First-principles data

With ωB97M-V//ωB97X-D3(BJ), we obtain for F⁻ formation from gas-phase OsO2F⁻ by neutral loss of OsO2 (remark: not checked against measurements) a dissociation energy at 0 K of 4.32 eV.

With ωB97M-V//ωB97X-D3(BJ), we obtain for the gas-phase dissociation VOBr3⁺ → VOBr2 + Br⁺ (remark: not checked against measurements; unsure, as CCSD(T) disagrees) a dissociation energy at 0 K of 3.44 eV.

With ωB97M-V//ωB97X-D3(BJ), we obtain for the gas-phase dissociation BMeEt⁺ → BEt⁺ (rearranged) + CH3 (remark: not checked against measurements) a dissociation energy at 0 K of 5.89 eV.

Calculations on the gas-phase dissociation InH3(NCMe)⁻ (in loosely held pieces) → InH2(NCMe) + H⁻ (NCMe: acetonitrile) with ωB97M-V//ωB97X-D3(BJ) (remark: not checked against measurements) yield a dissociation energy at 0 K of 2.84 eV.

With ωB97M-V//ωB97X-D3(BJ), we obtain for the gas-phase dissociation Ir(Me-amd)(CO)2⁻ → Ir(CO)2 + Me-amd⁻ (Me-amd: N,N'-dimethylacetamidinato) (remark: not checked against measurements) a dissociation energy at 0 K of 2.54 eV.

Calculations on loss of H⁻ from gaseous AuH⁻ leaving a neutral Au atom with ωB97M-V//ωB97X-D3(BJ) (remark: not checked against measurements) yield a dissociation energy at 0 K of 2.86 eV.

Calculations on the gas-phase dissociation RuCp(CO)2⁺ → Ru(CO)2 + Cp⁺ with ωB97M-V//ωB97X-D3(BJ) (remark: not checked against measurements) yield a dissociation energy at 0 K of 5.70 eV.

Calculations on the gas-phase dissociation SiH2(OiPr)⁻ → SiH2⁻ + OiPr with ωB97M-V//ωB97X-D3(BJ) (remark: not checked against measurements) yield a dissociation energy at 0 K of 4.04 eV.

With ωB97M-V//ωB97X-D3(BJ), we obtain for the splitting of Co(PF3)2⁺ in vacuum into neutral Co(PF3) and the PF3 cation (remark: not checked against measurements; the double hybrid and the other functionals disagree; spin-contaminated) a dissociation energy at 0 K of 6.25 eV.

With ωB97M-V//ωB97X-D3(BJ), we obtain for the gas-phase dissociation GeH3(SMe)⁻ → GeH2(SMe)⁻ + H (remark: not checked against measurements; the ion is at best metastable) a dissociation energy at 0 K of 1.11 eV.

With ωB97M-V//ωB97X-D3(BJ), we obtain for the gas-phase dissociation SnMe2F⁻ → SnMeF⁻ + CH3 (remark: not checked against measurements) a dissociation energy at 0 K of 2.55 eV.

Calculations on the gas-phase dissociation IrCp(NCMe)⁻ → Ir(NCMe)⁻ (as loosely held pieces) + Cp (NCMe: acetonitrile) with ωB97M-V//ωB97X-D3(BJ) (remark: not checked against measurements) yield a dissociation energy at 0 K of 3.34 eV.

With ωB97M-V//ωB97X-D3(BJ), we obtain for the gas-phase dissociation TiEtCl3⁺ → TiCl3⁺ + C2H5 (remark: not checked against measurements) a dissociation energy at 0 K of 1.84 eV.

With ωB97M-V//ωB97X-D3(BJ), we obtain for the gas-phase dissociation Ru(cod)(CO)⁺ → Ru(cod)⁺ + CO (cod: 1,5-cyclooctadiene) (remark: not checked against measurements; far from the other functionals) a dissociation energy at 0 K of 1.48 eV.

Calculations on the gas-phase dissociation CuCp(OH2)⁺ (rearranged) → CuCp⁺ + H2O with ωB97M-V//ωB97X-D3(BJ) (remark: not checked against measurements) yield a dissociation energy at 0 K of 1.52 eV.

Calculations on the gas-phase dissociation TaOBr2⁻ → TaOBr⁻ + Br with ωB97M-V//ωB97X-D3(BJ) (remark: not checked against measurements; includes a large, rough spin-orbit shift) yield a dissociation energy at 0 K of 4.56 eV.

Calculations on the gas-phase dissociation Hdmpd⁺ → CH3CCHC(CH2)CH3⁺ (rearranged) + CH3 (parent molecule: 2,4-dimethyl-1,3-pentadiene) with ωB97M-V//ωB97X-D3(BJ) (remark: not checked against measurements) yield a dissociation energy at 0 K of 2.06 eV.

Calculations on WO2Cl⁻(g) → WOCl⁻(g) + O(g) with ωB97M-V//ωB97X-D3(BJ) (remark: not checked against measurements; a ground state's spin is unsure) yield a dissociation energy at 0 K of 7.64 eV.

Calculations on the gas-phase dissociation SiF4(PMe3)⁻ (in loosely held pieces) → SiF3(PMe3) + F⁻ with ωB97M-V//ωB97X-D3(BJ) (remark: not checked against measurements; the ion is at best metastable; a dipole-bound anion wouldn't show in this basis) yield a dissociation energy at 0 K of 2.99 eV.

With ωB97M-V//ωB97X-D3(BJ), we obtain for the gas-phase dissociation GaMe2(iPr)⁺ → GaMe(iPr) + CH3⁺ (remark: not checked against measurements) a dissociation energy at 0 K of 5.23 eV.

Calculations on the gas-phase reaction InCl2(OSiH3)⁻ → InCl2⁻ + SiH3O with ωB97M-V//ωB97X-D3(BJ) (remark: not checked against measurements) yield a dissociation energy at 0 K of 2.73 eV.

Calculations on the gas-phase fragmentation of the Ga(PH3)⁻ anion to Ga⁻ + PH3 with ωB97M-V//ωB97X-D3(BJ) (remark: not checked against measurements; an atom's spin-orbit lowering may be too small) yield a dissociation energy at 0 K of 0.19 eV.

With ωB97M-V//ωB97X-D3(BJ), we obtain for the gas-phase dissociation ZrCl4(SMe2)⁻ → ZrCl3(SMe2)⁻ + Cl (remark: not checked against measurements; a ground state's spin is unsure) a dissociation energy at 0 K of 5.20 eV.

Calculations on the gas-phase dissociation ZrCp(NMe2)3⁺ → ZrCp(NMe2)2⁺ + NMe2 with ωB97M-V//ωB97X-D3(BJ) (remark: not checked against measurements) yield a dissociation energy at 0 K of 2.13 eV.